{"formula": "SnBa2S4", "sg": "No. 14", "xc": "G0W0 with the Bethe-Salpeter equation (from r²SCAN)", "calculated optical gap E_opt from G_0W_0 plus the Bethe-Salpeter equation [eV]": 3.25, "G0W0-BSE energy of the first direct exciton [eV]": 3.25, "calculated excitonic binding energy entering the optical bandgap [eV]": 0.32}
{"formula": "LiBaSr2CuSc2O5Te2", "sg": "I-4m2", "xc": "G0W0 with the Wannier-Mott model (from r²SCAN)", "remark": "with the binding by the Wannier-Mott model", "calculated optical gap E_opt from G_0W_0 plus the Bethe-Salpeter equation [eV]": 3.13, "G0W0-BSE energy of the first direct exciton [eV]": 3.21}